First-principles data

crystal & space group & system & method & remark & result & experiment \\
\hline
Ti$_{4}$GeN$_{2}$ & Cmcm, orthorhombic & Sn-for-Ge substitution (Sn$_{Ge}$), substituted fraction x = 1/6 & r2SCAN+D3(BJ) & - & average DOS within approximately ±0.4 eV of the Fermi level 0.473 states/eV per atom & - \\
MgHfPd2 & P63/mmc & Au substituting for Pd, 1 in 16 & HSE06 hybrid DFT & - & average DOS within approximately ±0.4 eV of the Fermi level 0.497 states/eV per atom & - \\
TiTaNi$_{2}$AlSi$_{3}$ & Pmm2, orthorhombic & - & DFT-LDA & - & volume per atom 13.0 A^3/atom & - \\
Tl$_{5}$F$_{3}$Br$_{2}$ & C2/m, monoclinic & O-for-F substitution (O$_{F}$) (4-fold site), substituted fraction x = 1/9 & DFT-LDA & - & net spin magnetisation per cell 0.989 μB; max. atomic spin moment m$_{s}$ 0.339 μB & - \\
CaCu$_{2}$Ge & P6$_{3}$/mmc, hexagonal & (10-10) facet, 3.6 Å slab & PET-MAD-S 1.6 (machine-learned potential) & - & γ$_{surf}$ 1.33 J m⁻² & - \\
Mg2OS & I-42d & - & MACE-MPA-0+D3(BJ) (machine-learned potential) & - & Hill shear modulus 21.32 GPa; Hill Young's modulus E$_{H}$ 58.40 GPa; C11 108.0 GPa; C12 63.90 GPa; C13 70.62 GPa; C33 71.48 GPa & - \\
WMoS3Se & Pmc21 & Sb substituting for S (site 3 of 3), 1 in 12 & HSE06+D3(BJ) & - & theoretical widest gap in the density of states around E$_{F}$ 0.923 eV; theoretical HOMO-LUMO energy gap ΔE$_{HL}$ 0.115 eV; net spin magnetisation per cell 1 μB; max. atomic spin moment m$_{s}$ 0.154 μB & - \\
Pt$_{7}$Ag$_{5}$ & P2/m, monoclinic & (100) facet, 5.9 Å slab & HSE06 hybrid DFT & - & average DOS within approximately ±0.2 eV of the Fermi level 0.385 states/eV per atom & - \\
BiIn$_{2}$SbTe$_{6}$ & Pm, monoclinic & two-dimensional crystal, 2-layer stack & r2SCAN+D4 & doubtful & ionization potential (IP) 4.80 eV & - \\
MgFe$_{2}$Pd$_{9}$ & P4/mmm, tetragonal & - & OFR2 & - & average DOS within approximately ±0.4 eV of the Fermi level 0.833 states/eV per atom; spin polarization near E$_{F}$ -24.84 %; max. atomic spin moment m$_{s}$ 3.290 μB & - \\
Cr$_{3}$HfTi$_{2}$N$_{6}$ & P3m1, trigonal & Ni-for-Cr substitution (Ni$_{Cr}$) (site 1 of 3), substituted fraction x = 1/12 & r2SCAN meta-GGA & - & average DOS within approximately ±0.4 eV of the Fermi level 0.272 states/eV per atom; max. atomic spin moment m$_{s}$ 2.540 μB & - \\
LiYbCu2P2 & P-3m1 & (10-10) surface, 3.4 Å film & HSE06 hybrid DFT & doubtful & average DOS within approximately ±0.2 eV of the Fermi level 0.435 states/eV per atom & - \\
CaPtZn$_{2}$ & R3m, rhombohedral & - & PET-OMat-S (machine-learned potential) & - & K$_{0}$ 59 GPa & - \\
V$_{2}$Mn$_{3}$Al & P4/mmm, tetragonal & Ti-for-Mn substitution (Ti$_{Mn}$) (next to 6 Mn and 8 V), substituted fraction x = 1/12 & r2SCAN meta-GGA & doubtful: it includes the strain energy of another functional's geometry & energy of substitution 0.98 eV & - \\
LaScPd6 & P4/mmm & In substituting for Pd (next to 8 Pd and 4 Sc), 1 in 24 & optB88-vdW & doubtful: it includes the strain energy of another functional's geometry & energy of substitution -0.68 eV & - \\
ScNbCo$_{2}$Sb$_{2}$ & Pmn2$_{1}$, orthorhombic & - & evGW0@PBEsol & - & theoretical energy band gap 1.10 eV & - \\
AgIn2Te3I & P1 & neutral Te vacancy (next to 3 In), 28-atom cell, from the pure elements & HSE06 hybrid DFT & doubtful: it includes the strain energy of another functional's geometry & defect formation energy 2.29 eV & - \\
CoNi$_{4}$Cu$_{3}$ & P2/m, monoclinic & - & r2SCAN meta-GGA & - & average DOS within approximately ±0.4 eV of the Fermi level 0.987 states/eV per atom; spin polarization near E$_{F}$ -60.60 %; max. atomic spin moment m$_{s}$ 2.059 μB & - \\
Sr2Rh4AgSn3 & P-4m2 & neutral Ag-on-Rh antisite (site 2 of 3), 30-atom cell & r2SCAN+rVV10 & - & average DOS within approximately ±0.4 eV of the Fermi level 0.477 states/eV per atom & - \\
CsCl-type NpAs & - & - & AM05 & - & average DOS within approximately ±0.4 eV of the Fermi level 2.546 states/eV per atom; spin polarization near E$_{F}$ 88.05 %; max. atomic spin moment m$_{s}$ 3.724 μB & NpAs (NaCl type, Fm-3m): ordered moment 2.5 μB (for Np) \\
Mg3Zn3B2N6 & I4mm & - & r2SCAN meta-GGA & - & ρ 4.260 g/cm^3; mean nearest-neighbour distance 1.724 Å; unit-cell edge length a 4.346 Å; c-axis lattice parameter 15.47 Å; average distance between Mg and its 4 nearest neighbours 2.174 Å; average distance between Zn and its 4 nearest neighbours 2.174 Å & - \\
Mg$_{5}$PdIn$_{2}$ & I4/mmm, tetragonal & - & DFT (PBEsol) & doubtful & ΔE$_{mix}$ vs. Pm-3m Pd$_{3}$In and Pm-3m Mg$_{3}$In -44.24 meV/atom & - \\
Ca$_{3}$LaTi$_{4}$O$_{12}$ & Pm, monoclinic & F-for-O substitution (F$_{O}$) (site 4 of 8), substituted fraction x = 1/24 & N12 & doubtful: it includes the strain energy of another functional's geometry & energy of substitution 0.01 eV & - \\
BaLaS$_{2}$F & P4/nmm, tetragonal & (100) facet, 8.3 Å slab & MS0 & - & ionization potential (IP) 5.23 eV & - \\